Calculated properties

tetragonal W₂GeP (P4mm)
functional: DFT (PBEsol)
formation energy: -0.19 eV/atom

TiRh2Zn (Pmmm)
functional: DFT (PBEsol)
formation energy: -0.75 eV/atom

InB2AlP4 (Pm)
functional: HSE06 hybrid DFT
formation energy: -0.09 eV/atom

trigonal Mg₂Hg₃Zn₃S₈ (P3m1)
functional: PET-OMAD-S+D3(BJ) (machine-learned potential)
formation energy: -0.76 eV/atom